crystal	space group	case	functional	remark	result
clean Ru(0001) surface	-	tricarbonyl(2,3-dimethylbutadiene)ruthenium adsorbed on a full inhibitor layer of 3-hexyne (bound by hexyne → C6H9* + ½ H2; 3.2 per nm²), less one molecule per cell,, A = 1.57 nm², P = 10 Pa	transition-state theory on r2SCAN+rVV10	not checked against measurements; the adsorbed precursor has a lower state, perhaps behind a barrier; with estimated vibrations	log10(equilibrium coverage) of the molecularly adsorbed species at 250 °C, as a fraction of sites and with reactions neglected -10.1
antipolar orthorhombic (Pbca) Hf₀.₅Zr₀.₅O₂ doped with 12.5 cat.% In, charge-compensated by oxygen vacancies on 3.12% of the O sites	-	unstressed, disorder represented by a single Hf₁₄Zr₁₄In₄O₆₂ quasirandom cell	PBEsol	not checked against measurements	total energy difference with respect to the polar Pca2_1 polymorph -8.4 meV per formula unit
CHF₃ on an otherwise clean Mo(110) surface	-	molecularly adsorbed at 0.89 per nm²	r2SCAN+rVV10	-	q_ads (Bader, net) -0.07 e; Φ(with adsorbate) − Φ(without adsorbate) -0.16 eV
amorphous indium-gallium oxide (1:2 In:Ga)	-	Ga atom (bonded to 4 O at 1.81 to 1.89 Å) (the highest in coupling of 3 such), quenched sample no. 2, free of defects	HSE06 on r2SCAN geometries	such values missed their lab check; a learned potential made the glass; the sign means little, as η is near 1	⁷¹Ga C_Q 11.2 MHz
underdense amorphous InGaZnO₄ of density 4.75 g/cm³	-	In atom (neighbours O at 2.08, 2.10, 2.11 and 2.38 Å; nearest metal Ga at 3.04 Å; 1.92 Å from the defect) at an O vacancy (charge +1; the missing O was bonded to 1 In and 1 Ga; nearest metals Ga at 1.9 Å, In at 1.9 Å, In at 3.2 Å, Zn at 3.5 Å and Zn at 3.9 Å)	r2SCAN	not checked against measurements; a learned potential made the glass; this method's Ga and In couplings were 30 to 70% too small in two measured radicals; the isotropic part lacks core polarization; this form is never the stable one in HSE06	isotropic hyperfine interaction with the indium-115 nucleus 1480 MHz; smallest-magnitude principal value of the ¹¹⁵In hyperfine tensor 1407 MHz; principal ¹¹⁵In hyperfine coupling constant of intermediate magnitude 1411 MHz; ¹¹⁵In HFCC (largest-magnitude principal component) 1623 MHz
amorphous phase of In-Ga-Zn-O with 1:1:4 cation stoichiometry	-	Zn atom (neighbours O at 1.96, 1.97, 1.97 and 1.98 Å; H at 2.09 Å; nearest metal Zn at 2.96 Å; 2.09 Å from the defect) at interstitial H (charge 0; as H on metal; nearest metals Zn at 1.8 Å, Zn at 2.1 Å, Ga at 2.4 Å, Zn at 2.4 Å and Zn at 2.9 Å)	LAK on r2SCAN geometries	a learned potential made the glass; this form is never the stable one in HSE06	site-projected s spin magnetisation (PAW sphere) -0.004 electrons; p-electron spin moment of the atom within its PAW sphere -0.004 electrons; spin-up minus spin-down d occupation in the atom's PAW sphere 0.018 electrons
amorphous phase of In-Ga-Zn-O with 1:1:2 cation stoichiometry	-	Zn atom (neighbours O at 1.89, 1.92 and 1.94 Å; H at 1.75 Å; nearest metal Ga at 2.92 Å; 1.75 Å from the defect) at an O vacancy holding one H (charge +1; as H on metal; the missing O was bonded to 2 In and 2 Zn; nearest metals Zn at 1.9 Å, In at 2.1 Å, In at 2.5 Å, Zn at 3.0 Å and Ga at 3.4 Å)	r2SCAN	such values missed their lab check; a learned potential made the glass	⁶⁷Zn NMR quadrupolar coupling parameter C_Q 19.7 MHz; quadrupolar asymmetry parameter η_Q 0.49
quartz (silicon(IV) oxide)	P3₂21	Cu interstitial, total magnetization (μB): 0 for q = +1, 1 for q = 0	HSE06	one charge is never the lowest (negative U)	mass-weighted displacement ΔQ between charge states +1 and 0 8.94 amu^½ Å; largest atom displacement on changing charge state, +1/0 0.93 Å
gas-phase dissociative ionization e⁻ + HfF2(NMe2)2 → HfF2(NMe2)⁺ + NMe2 + 2 e⁻	-	-	PBE0-D3(BJ)//ωB97X-D3(BJ)	not checked against measurements	0 K thermochemical threshold energy 10.71 eV
Al2O3 on cation-terminated In0.5Ga0.5As(001)	-	O atom (bonded to 3 Al at 1.78 to 1.91 Å; 2.8 Å from the defect's centre; 4.1 Å into the amorphous Al2O3 from the interface) at an O vacancy (charge +2; 5.8 Å into the amorphous Al2O3 from the interface) in a stack	HSE06	one small model of the interface; the alloy is an ordered stand-in; atoms move off their sites	ground-state intrinsic atomic orbital (IAO) charge on the oxygen atom -0.90 e
baddeleyite-type hafnium(IV) oxide	-	Ti–vacancy defect pair (Ti_Hf–Vac_O), charge 0, spin 1, on the O site with 3 Hf at a mean 2.08 Å, about C1 symmetry, nucleus: Hf with 6 O at 2.01 to 2.24 Å, 3.35 Å from the atom with the most spin	PBEsol on HSE06 geometries	-	spin-up minus spin-down electron count in the atom's Voronoi cell 0.167 electrons
wurtzite GaN with Y on 33.3% of the cation sites	-	(0001) film at +3% biaxial strain, one quasi-random Ga32Y16N48 cell	r2SCAN+rVV10	not checked against measurements	static dielectric constant perpendicular to c at fixed strain 12.72; ε_zz (static, z ∥ c) at constant strain 16.81
CH3Cl adsorbed on Si-terminated TaSi2(10-12)	-	-	detailed balance with unit sticking on rev-vdW-DF2	this method missed its lab check on binding energies	lg(k_des/s⁻¹) at T = 200 °C 12.3; lg(k_des/s⁻¹) at T = 300 °C 12.7; lg(k_des/s⁻¹) at T = 400 °C 13.0
Be–K pair (neutral atoms, isolated)	-	lowest electronic state found, relative to the separated-atom limit	scalar-relativistic CCSD(T)	not checked against measurements	interatomic potential at 1.3 Å 11.03 eV; interatomic potential at 1.4 Å 8.403 eV; interatomic potential at 1.5 Å 6.619 eV; interatomic potential at 1.6 Å 5.331 eV; interatomic potential at 1.8 Å 3.544 eV; interatomic potential at 2 Å 2.312 eV
the gas-phase dissociative ionization e⁻ + HNEtMe → NEtMe + H⁺ + 2 e⁻	-	parent molecule: ethylmethylamine	r2SCAN-D4//ωB97X-D3(BJ)	-	0 K thermochemical threshold energy 17.29 eV
rutile TiO₂ supercell (16 formula units) containing 1 oxygen vacancy and 2 Al substituting for Ti	-	most stable of the arrangements considered, (101) epilayer, -1% equibiaxial strain, symmetry P1, directions of the ideal rutile lattice, one domain at 0 K, strain held constant	r2SCAN+rVV10 with PBEsol's Born charges and ε∞	this method missed its lab check; the rutile cell can't hold a distortion that may lower it; functionals disagree over twofold along one direction; for one orientation of the dopants; the cell is polar, so this may be a frozen ferroelectric's response; undoped rutile TiO2 comes out much too soft	isotropic average of the static dielectric tensor 173; out-of-plane static dielectric constant 305; static dielectric constant ε_0 in the a direction 79.1; total (electronic + ionic) dielectric constant along b 76.1; static dielectric constant along c 364
surface reaction SiH₂CH₃(ads) → SiHCH₃(ads) + H(ads) on ScSi(010) with mixed Sc/Si termination (c < a < b)	-	-	harmonic transition-state theory on optB88-vdW//rev-vdW-DF2	the same calculation in rev-vdW-DF2 missed its lab check on barriers; the program warned about an electronic state	log10(k_f/s⁻¹) at 200 °C 9.4; log10(k_f/s⁻¹) at 300 °C 10.0; log10(k_f/s⁻¹) at 400 °C 10.3; log10 of the backward rate constant in site⁻¹ s⁻¹ at 300 °C and unit coverages 9.3
intralayer interstitial S in free-standing monolayer MoS₂ (2H phase)	-	-	rev-vdW-DF2	-	stable defect charge q (E_F = midgap) 0.00 e
amorphous In-Ga-Zn oxide (In:Ga:Zn = 1:4:1)	-	O atom (bonded to 3 Ga; 2.98 Å from the defect) at an O vacancy (charge +2; the missing O was bonded to 3 Ga; nearest metals Ga at 1.8 Å, Ga at 2.1 Å, Ga at 2.3 Å, In at 2.8 Å and Ga at 3.3 Å)	HSE06 on r2SCAN geometries	such values missed their lab check; a learned potential made the glass; includes a lasting rearrangement of the glass	¹⁷O QCC (C_Q) 6.23 MHz
AlN(101̄0) with NH₂ and H coadsorbed one per site on all first-layer Al and N atoms respectively	-	band of the rock of CH3 bonded to C (mixed with the C-C stretch of CH3 bonded to C; N-C stretch of CH2 bonded to C and N; the 2nd highest in wavenumber of 3 such; 3 modes per cell) at the reacting site after the step N-H* + Hf(NEtMe)4 → N-Hf(NEtMe)3* + HNEtMe, A_cell = 0.9 nm²	PBEsol	not checked against measurements; the product may have lower forms	I_IR per cell (E ⊥ surface) 1.9 km/mol
reaction N2* → 2 N* on Co/Si-terminated CoSi(100) precovered with 9.4 SiCl per nm²	-	lateral cell area: 1.17 nm²	r2SCAN+rVV10//rev-vdW-DF2	not checked against measurements; the slab's lower magnetic state isn't used	reaction energy relative to isolated adsorbed species, without coadsorbate interactions 1.23 eV
solid Ga(dmae)2Cl	-	molecular crystal, space group Pna21, 4 formula units per primitive cell, an ordered model of a disordered crystal	r2SCAN+rVV10//rev-vdW-DF2	the same calculation in rev-vdW-DF2 missed its lab check on differences between like compounds	static sublimation energy without vibrational contributions 113.0 kJ/mol; ΔH_sub(298 K) 107.4 kJ/mol
gaseous ZrCpCl3	-	-	PBE0-D3(BJ)	-	distance from the Zr centre to the nearest C ligand atom 2.486 Å; length of the longest bond between the Zr center and a ligand C atom 2.495 Å; Zr-L bond length (L = Cl donor atom, central Zr) 2.355 Å; q_IAO(Zr) of the central atom 1.26 e; q_Bader of the central Zr 2.28 e
the gas-phase dissociative ionization e⁻ + BCl(OH)2 → BCl(OH) + OH⁺ + 2 e⁻	-	-	r2SCAN-D4//ωB97X-D3(BJ)	not checked against measurements	0 K thermochemical threshold energy 19.03 eV
the reaction Al(CH3CH(CH2)CH3)3F* + IrF5* → Al(CH3CH(CH2)CH3)2F* + Ir(CH3CH(CH2)CH3)F5* on Al/Ir-terminated IrAl(110)	-	-	rev-vdW-DF2	this method missed its lab check; a bond is so stretched that an adsorbate may be little more than its pieces; the path may rise further; the barrier may be far too high, as the path may not begin at the reactant's lowest pose; the path may not begin at the reactant's pose; only an estimate, as no saddle converged	reaction barrier referenced to the separately adsorbed reactants 3.20 eV
Ag at the Σ19 (331)[1-10] symmetric tilt grain boundary in fcc Cu	-	solute coverage 0.9 atoms/nm²	RPBE	the same calculation in r2SCAN missed its lab check	strongest-binding-site segregation energy, relative to the most stable site in bulk Cu (negative if bound) -0.27 eV
RP Sr₃Ti₂O₇	-	(001) film at -2% biaxial strain, space group Ccce, the ideal Ruddlesden-Popper cell's axes a ≤ b	PBEsol on r2SCAN+rVV10 geometries	not checked against measurements	site-averaged aa component of the Sr Born effective charge tensor 2.45 e; average Sr Born charge Z* parallel to b 2.45 e; mean Sr Born charge Z* parallel to the c axis 2.68 e; site-averaged aa component of the Ti Born effective charge tensor 7.29 e; average Ti Born charge Z* parallel to b 7.29 e; mean Ti Born charge Z* parallel to the c axis 5.58 e
reaction Rh(C2H4)(Cp)* → Rh(C2H4)* + (Cp)* on Rh(211)	-	-	r2SCAN+rVV10//rev-vdW-DF2	the same calculation in rev-vdW-DF2 missed its lab check; no saddle, as the path falls straight to the products; the slab's lower magnetic state isn't used	energy barrier of the proposed pathway from the adsorbed reactant 0.05 eV
gaseous InMe(NMe2)2	-	name: bis(dimethylamido)(methyl)indium	ωB97X-D3(BJ)	-	zero-point energy 5.421 eV
CH₃NH₂* → CH₂NH₂* + H* on the Al-terminated Al₃Ta(110) surface	-	-	optB88-vdW//rev-vdW-DF2	not checked against measurements	reaction energy relative to isolated adsorbed species, without coadsorbate interactions 0.38 eV
otherwise hydrogen-covered silicon (111) surface	-	reaction AsH3(g) → AsH2* + H* (dissociative adsorption) at two neighbouring top atoms (bare Si and bare Si), lateral cell area of 1.15 nm²	HSE06-D3(BJ)//r2SCAN+rVV10	r2SCAN+rVV10 missed its lab check on barriers; a barrierless path may exist	transition-state energy relative to the adsorbed state 0.01 eV; relative energy of the transition state (zero = separated reactants) -0.95 eV; energy barrier of the reverse step 1.94 eV
the gas-phase dissociation ZnEt(SH)⁺ → Zn(SH)⁺ + C2H5	-	-	ωB97M-V//ωB97X-D3(BJ)	not checked against measurements	dissociation energy at 0 K 1.95 eV